{"compound": "Bi3SbTe6", "system": "isolated sheet, isotropic in-plane strain of +2.4%", "method": "GGA-PBE", "ionization potential (IP) [eV]": 5.32}
{"compound": "Tl2S", "system": "isolated sheet", "method": "HSE06@PBE", "ionization potential (IP) [eV]": 5.02}
{"compound": "Sb2Te3", "system": "isolated sheet", "method": "r2SCAN+D3(BJ)", "ionization potential (IP) [eV]": 5.08}
{"compound": "HfSn3Se6S2", "system": "isolated sheet", "method": "PBE0@PBE", "ionization potential (IP) [eV]": 6.96}
{"compound": "Al6Se5S", "system": "isolated sheet", "method": "GGA-PBEsol", "ionization potential (IP) [eV]": 5.94}
{"compound": "Sn2SSe", "system": "isolated sheet, +2.4% uniaxial strain along the shortest lattice vector", "method": "HSE06@PBE", "ionization potential (IP) [eV]": 4.51}
{"compound": "MoSSe", "system": "isolated sheet, isotropic in-plane strain of +2%", "method": "DFT-LDA", "remark": "doubtful", "ionization potential (IP) [eV]": 5.66}
{"compound": "Bi4Te3Se3", "system": "isolated sheet, isotropic in-plane strain of +2.25%", "method": "RPBE", "ionization potential (IP) [eV]": 5.40}
{"compound": "PtZrTiS6", "system": "isolated sheet, isotropic in-plane strain of +3%", "method": "r2SCAN meta-GGA", "ionization potential (IP) [eV]": 6.71}
{"compound": "ZrSe2", "system": "isolated sheet", "method": "GGA-PBE", "ionization potential (IP) [eV]": 5.62}
{"compound": "WSSe", "system": "isolated sheet", "method": "GGA-PBEsol", "remark": "doubtful", "ionization potential (IP) [eV]": 5.83}
{"compound": "Mg2Br3F", "system": "isolated sheet", "method": "GGA-PBEsol", "remark": "doubtful", "ionization potential (IP) [eV]": 6.20}